Simulation summary

La₂Pd₄AlSn in P-3m1, no. 164 was studied in r²SCAN, where its unscreened Drude plasma frequency ħω_p equals 4.48 eV, its lowest unscreened intraband plasma energy over electric-field directions equals 2.65 eV, its lowest volume plasmon energy E_p equals 11.73 eV, its localised surface plasmon Q factor (−ε_1/ε_2) for 633 nm light equals 0.24, its opaque-surface solar absorptance α_sol equals 41 % and its daylight transmission at 10 nm thickness equals 48 %.